Task: estimate the r²SCAN result for Ag3Au (Pmmm).
Answer: Fermi-level DOS projected onto Ag 4d orbitals (per eV per Ag atom) 0.039 and Fermi-level DOS projected onto Au 5d orbitals (per eV per Au atom) 0.079

Task: estimate the r²SCAN result for Cu4Ca3Si4 (Immm).
Answer: Fermi-level DOS projected onto Ca 3d orbitals (per eV per Ca atom) 0.34, Fermi-level DOS projected onto Cu 3d orbitals (per eV per Cu atom) 0.13 and Fermi-level DOS projected onto Si 3p orbitals (per eV per Si atom) 0.51

Q: What does r²SCAN give for Ni2RhPdSi2 (P4mm)?
A: The Fermi-level DOS projected onto Ni 3d orbitals (per eV per Ni atom) is 0.42, the Fermi-level DOS projected onto Rh 4d orbitals (per eV per Rh atom) is 0.42, the Fermi-level DOS projected onto Pd 4d orbitals (per eV per Pd atom) is 0.10 and the Fermi-level DOS projected onto Si 3p orbitals (per eV per Si atom) is 0.18.

Q: What does r²SCAN give for GaYCa (P63/mmc)?
A: The Fermi-level DOS projected onto Ca 3d orbitals (per eV per Ca atom) is 0.10, the Fermi-level DOS projected onto Y 4d orbitals (per eV per Y atom) is 0.15, the Fermi-level DOS projected onto Ga 4s orbitals (per eV per Ga atom) is 0.002 and the Fermi-level DOS projected onto Ga 4p orbitals (per eV per Ga atom) is 0.083.

Q: What does r²SCAN give for CaPdIn5 (P4/mmm)?
A: The Fermi-level DOS projected onto Ca 3d orbitals (per eV per Ca atom) is 0.31, the Fermi-level DOS projected onto Pd 4d orbitals (per eV per Pd atom) is 0.17, the Fermi-level DOS projected onto In 5s orbitals (per eV per In atom) is 0.085 and the Fermi-level DOS projected onto In 5p orbitals (per eV per In atom) is 0.29.

Task: estimate the r²SCAN result for SmMn4Al8 (I4/mmm).
Answer: Fermi-level DOS projected onto Sm 5d orbitals (per eV per Sm atom) 0.30, Fermi-level DOS projected onto Mn 3d orbitals (per eV per Mn atom) 0.53 and Fermi-level DOS projected onto Al 3p orbitals (per eV per Al atom) 0.13

Q: What does r²SCAN give for AuNiY2 (Amm2)?
A: The Fermi-level DOS projected onto Y 4d orbitals (per eV per Y atom) is 0.74, the Fermi-level DOS projected onto Ni 3d orbitals (per eV per Ni atom) is 0.26 and the Fermi-level DOS projected onto Au 5d orbitals (per eV per Au atom) is 0.047.

Q: What does r²SCAN give for GaMg2Ba2 (C2/c)?
A: The Fermi-level DOS projected onto Ba 5d orbitals (per eV per Ba atom) is 0.72, the Fermi-level DOS projected onto Ga 4s orbitals (per eV per Ga atom) is 0.018 and the Fermi-level DOS projected onto Ga 4p orbitals (per eV per Ga atom) is 0.68.

Task: estimate the r²SCAN result for ZnFeY2 (P4/mmm).
Answer: Fermi-level DOS projected onto Y 4d orbitals (per eV per Y atom) 0.82, Fermi-level DOS projected onto Fe 3d orbitals (per eV per Fe atom) 1.37 and Fermi-level DOS projected onto Zn 3d orbitals (per eV per Zn atom) 0.014

Q: What does r²SCAN give for AlV3Zr2 (R-3m)?
A: The Fermi-level DOS projected onto Zr 4d orbitals (per eV per Zr atom) is 1.04, the Fermi-level DOS projected onto V 3d orbitals (per eV per V atom) is 0.93 and the Fermi-level DOS projected onto Al 3p orbitals (per eV per Al atom) is 0.19.

Q: What does r²SCAN give for CuPd2Ca2 (Fdd2)?
A: The Fermi-level DOS projected onto Ca 3d orbitals (per eV per Ca atom) is 0.26, the Fermi-level DOS projected onto Pd 4d orbitals (per eV per Pd atom) is 0.12 and the Fermi-level DOS projected onto Cu 3d orbitals (per eV per Cu atom) is 0.12.

Q: What does r²SCAN give for RuNbAs (Pnma)?
A: The Fermi-level DOS projected onto Nb 4d orbitals (per eV per Nb atom) is 0.39, the Fermi-level DOS projected onto Ru 4d orbitals (per eV per Ru atom) is 0.27, the Fermi-level DOS projected onto As 4s orbitals (per eV per As atom) is 0.006 and the Fermi-level DOS projected onto As 4p orbitals (per eV per As atom) is 0.032.

Task: estimate the r2SCAN+rVV10 result for In5Ca3Br12 (P-62m).
Answer: Fermi-level DOS projected onto Ca 3d orbitals (per eV per Ca atom) 0.024, Fermi-level DOS projected onto In 5s orbitals (per eV per In atom) 0.39, Fermi-level DOS projected onto In 5p orbitals (per eV per In atom) 0.027 and Fermi-level DOS projected onto Br 4p orbitals (per eV per Br atom) 0.13

Task: estimate the r²SCAN result for In2Au9La (R-3m).
Answer: Fermi-level DOS projected onto La 5d orbitals (per eV per La atom) 0.91, Fermi-level DOS projected onto La 4f orbitals (per eV per La atom) 0.14, Fermi-level DOS projected onto Au 5d orbitals (per eV per Au atom) 0.11, Fermi-level DOS projected onto In 5s orbitals (per eV per In atom) 0.15 and Fermi-level DOS projected onto In 5p orbitals (per eV per In atom) 0.52

Q: What does r²SCAN give for La4AuGa12 (Im-3m)?
A: The Fermi-level DOS projected onto La 5d orbitals (per eV per La atom) is 0.38, the Fermi-level DOS projected onto La 4f orbitals (per eV per La atom) is 0.11, the Fermi-level DOS projected onto Au 5d orbitals (per eV per Au atom) is 0.066, the Fermi-level DOS projected onto Ga 4s orbitals (per eV per Ga atom) is 0.063 and the Fermi-level DOS projected onto Ga 4p orbitals (per eV per Ga atom) is 0.22.

Task: estimate the r²SCAN result for Hf4TiRu5 (P4/mmm).
Answer: Fermi-level DOS projected onto Hf 5d orbitals (per eV per Hf atom) 0.16, Fermi-level DOS projected onto Ti 3d orbitals (per eV per Ti atom) 0.29 and Fermi-level DOS projected onto Ru 4d orbitals (per eV per Ru atom) 0.11